crystal & case & functional & remark & distance from Ta to its nearest bonded N neighbour [Å] & largest bonded Ta–N distance [Å] & shortest Ta–Cl bond length to the adsorbate [Å] & length of the longest tantalum–chlorine bond to the adsorbed species [Å] \\
\hline
bare θ-TaN(0001), ending in Ta & surface Ta atom (bonded to 3 N, and to 2 Cl of the adsorbate; level with the adsorbate-free surface's top heavy atom; one of 2 alike) beside reacted MoCl5 (split into Cl2Mo (on Ta) and 3 × Cl (on Ta)), adsorbate coverage of 1.12 per nm² & r2SCAN+rVV10 & the surface is metastable, as it has a lower form; other products may be lower & 2.22 & 2.25 & 2.51 & 2.64 \\